Calculated properties

lead(II) metasilicate (space group P2/c); DFT-r2SCAN; m_e* 1.11 m₀
scandium oxide chloride (space group R-3m); DFT-r2SCAN; m_e* 1.65 m₀
K3Na3H2Te2 (space group R-3m); DFT-r2SCAN; m_e* 0.48 m₀
Sr3PbS4 (space group P4/mmm); DFT-r2SCAN; m_e* 0.25 m₀
Sr2SeS (space group R-3m); DFT-r2SCAN; m_e* 0.41 m₀
copper tetraiodomercurate (space group I-4); r2SCAN+D4; m_e* 0.28 m₀
CaWN2 (space group P63/mmc); DFT-r2SCAN; m_e* 0.46 m₀
caesium iodate (space group Pmn21); r2SCAN+rVV10; m_e* 0.63 m₀